First-principles data

1. NaAgN2O4 in Fdd2, neutral N vacancy (site 2 of 2), 32-atom cell, from the pure elements: GGA-PBEsol ΔEf 1.4 eV
2. YCu₄Ga₈ in C2/m, Au atom occupying a Cu lattice site (Au_Cu), substitution level 1/8: r²SCAN mean density of states in a window of roughly ±0.4 eV centred on EF 0.277 states/eV per atom
3. NbMoSi in Pnma, neutral missing Nb atom (v_Nb), 24-atom supercell, elemental reference states: PET-OMAD-S (machine-learned potential) ΔEf 3.2 eV
4. MgRuCoSi in F-43m: PET-OMat-S (machine-learned potential) formation energy from the elements -0.3 eV/atom
5. Hf₃Zr₄TaN₈ in P3m1: GGA-PBEsol formation energy from the elements -1.8 eV/atom
6. ZrS₂ in Fd3̄m, (001)-oriented surface, 7.7 Å thick: HISS calculated band gap 1.8 eV; vs experiment: bulk ZrS2 (P-3m1): band gap = 1.82 eV
7. Pt₆Ga₈Si in R3̄, (0001)-oriented surface, 10.5 Å thick: HSE (remark: doubtful: it includes the strain energy of another functional's geometry) surface energy σ 1.2 J m-2
8. KPdH in Cmcm, (100)-oriented surface, 13.6 Å thick: DFT-LDA ionization energy 3.5 eV
9. In₅AlAs₂P₄ in P1: GGA-PBEsol calculated band gap 0.7 eV
10. CaPtCuGa₂ in P4/nmm, (100)-oriented surface, 4.3 Å thick: r2SCAN+SOC calculated band gap 0.0 eV
11. Ba2SrPd4Bi3 in C222: GGA-PBEsol mean density of states in a window of roughly ±0.4 eV centred on EF 0.489 states/eV per atom
12. Ca₂Pt₃CuGa₄ in P4̄m2, La atom occupying a Ca lattice site (La_Ca), substitution level 1/8: r²SCAN substitution energy -0.6 eV
13. ZrPd₃Ge₃Si in Pm, neutral missing Ge atom (v_Ge) (next to 4 Ge, 5 Pd and 1 Zr), periodic cell with 32 atoms: r²SCAN average outward relaxation of the first-neighbor shell around the defect -0.123 Å, maximum host-atom displacement 0.502 Å
14. La₂PbI₂ in P3̄m1, isolated sheet, N = 2 layers: r2SCAN+D3(BJ) ionization energy 4.5 eV
15. La₃Al₅SnO₁₄ in P321: HSE theoretical density 5.091 g/cm3, nearest-neighbor distance averaged over all atoms 1.860 Å, a 8.168 Å, cell parameter along the c axis 5.048 Å, mean bond length at the Al site for 4-fold coordination 1.767 Å
16. PtNb2Se6 in C2/m, sheet, 2 layers: HSE06+D3(BJ) mean density of states in a window of roughly ±0.2 eV centred on EF 0.141 states/eV per atom
17. AgNiTe₂ in R3̄m, neutral missing Te atom (v_Te), periodic cell with 28 atoms: r²SCAN mean density of states in a window of roughly ±0.4 eV centred on EF 0.516 states/eV per atom
18. Y₂ZrCo₂ in Immm, (100)-oriented surface, 3.8 Å thick: PBEsol+DMFT maximum PM-phase persistent d-shell moment 0.087 Bohr magnetons, max. instantaneous d moment 1.440 Bohr magnetons, mass enhancement m*/m 1.099
19. CaSc₄Zn₅ in P4/mmm, (101)-oriented surface, 9.9 Å thick: GGA-PBEsol vacuum work function 3.5 eV
20. MnSnSe₄ in P1̄: DFT-LDA mean density of states in a window of roughly ±0.4 eV centred on EF 0.360 states/eV per atom, DOS spin polarization near EF 9.67 %, largest single-site spin moment (m_max) 3.403 Bohr magnetons
21. GaGeSe in R-3m, sheet, 1 layer: PBEsol+D3(BJ) (remark: doubtful: it includes the strain energy of another functional's geometry) formation energy from the elements -0.3 eV/atom
22. La₂RhPt₃Si₄ in C222: r²SCAN mean density of states in a window of roughly ±0.4 eV centred on EF 0.493 states/eV per atom
23. Hg₂ZnSe₃ in P3m1, (112̄0)-oriented surface, 10.5 Å thick: PBEsol+D3(BJ) calculated minimum direct energy gap 0.674 eV
24. MoNi₇ in Fm3̄m: r²SCAN mean density of states in a window of roughly ±0.4 eV centred on EF 1.157 states/eV per atom, DOS spin polarization near EF -30.40 %, largest single-site spin moment (m_max) 0.929 Bohr magnetons
25. Heusler FeCo₂Ge: GGA-PBEsol mean density of states in a window of roughly ±0.4 eV centred on EF 1.126 states/eV per atom, DOS spin polarization near EF -66.44 %, largest single-site spin moment (m_max) 2.807 Bohr magnetons
26. TaMo3S7Se in P3m1, Cl substituting for Se, 1 in 4: HSE06+D3(BJ) (remark: doubtful: the cell isn't fully relaxed) substitution energy 0.7 eV
27. LaTe₂S in Cmcm: rVV10 lowest ω_opt(Γ) (< 0 if imaginary) 31.14 cm-1
28. RbHgTlCl6 in P312, neutral Li interstitial, 27-atom cell: GGA-PBEsol (remark: doubtful: the moment doesn't fit the electron count, so bands are partly filled on this k-mesh) net spin magnetisation per cell 0.750 Bohr magnetons, largest single-site spin moment (m_max) 0.074 Bohr magnetons
29. CsLiCdO₂ in P1̄, (010)-oriented surface, 11.2 Å thick: r²SCAN calculated minimum direct energy gap 1.741 eV
30. Mg₄La₂PtCu in Amm2, Mn atom occupying a Cu lattice site (Mn_Cu), substitution level 1/4: optB88-vdW (remark: doubtful: it includes the strain energy of another functional's geometry) substitution energy 1.4 eV
31. Ti₂ZnN MAX phase, Hf atom occupying a Ti lattice site (Hf_Ti), substitution level 1/16: r2SCAN+SOC mean density of states in a window of roughly ±0.4 eV centred on EF 0.483 states/eV per atom
32. YFeF6, Co substituting for Fe in a sheet, 16.7% Co: r²SCAN net spin magnetisation per cell 29 Bohr magnetons, largest single-site spin moment (m_max) 4.184 Bohr magnetons